Computed values

trifluoroacetylacetone (enol) adsorbed on bare Ir(111), 0.98 intact molecules per nm²; rev-vdW-DF2; shortest bond from adsorbate C to surface Ir 2.13 Å